Q: What does HSE06 with spin-orbit coupling give for Cu2ZrTe3 [C2/m]?
A: The separation of the Weyl points nearest the Fermi level by HSE06 is 0.00 Å⁻¹ and the log10 of the conduction electrons per cm³ at 300 K by HSE06 is 17.6.